Computed values

At the HSE06 level, an Al interstitial defect in BiSbTe<sub>3</sub> in P2/m (an ordered alloy) (remark: this charge state isn't settled) shows a nearest-neighbor Al-Te distance (charge state +3) of 2.56 angstrom and a nearest-neighbor Al-Te distance (charge state +1) of 2.63 angstrom.